At the r2SCAN level, TiTaMn4 (space group F-43m, #216) shows a theoretical bandgap energy of 0.00 eV.

At the r2SCAN level, In2W3N6 (space group P63/mcm, #193) shows a magnetic moment per atom of 0.00 μB per atom.

At the r2SCAN+rVV10 level, LaBi3O6 (space group Cmcm, #63) shows an E_f of -1.95 eV atom⁻¹.

At the r2SCAN level, ScCr2Si2 (space group I4/mmm, #139) shows a bulk modulus B0 of 106 GPa.

According to r2SCAN, Gd2TaO5 (space group P-1, #2) (remark: the magnetic order is undecided) has a magnetic moment per atom of 0.00 μB per atom.

According to r2SCAN, Zr2SiN4 (space group Pbam, #55) has a theoretical bandgap energy of 0.00 eV.

At the r2SCAN level, lacunar spinel GaNb4S8 (100) shows an electron work function of 5.01 eV.

As measured, Mg2SiO4 (Pnma) has a formation enthalpy of -2174 kJ/mol, or -3.2189 eV/atom (298 K). At the r2SCAN level, magnesium orthosilicate (Mg2SiO4) (space group P-421m, #113) shows an E_f of -2.95 eV atom⁻¹.